DFT results

BaPtAs [P63/mmc] was studied in r²SCAN, where its width of the transparency window above the lowest plasmon equals 0.00 eV, its bandwidth of hyperbolic dispersion equals 0.50 eV, its chroma C* equals 15, its CIE 1976 lightness (L*) equals 74, its colour coordinate a* equals 5 and its b* equals 14.